First-principles data

## Sr2CaIn2As4 (space group No. 12)
r²SCAN+D3(BJ) results
remark: doubtful: the cell and its end members may not have kept one structure
formation energy referenced to the C2/m phases of Sr3In2As4 and Ca3In2As4: -7.903 meV per atom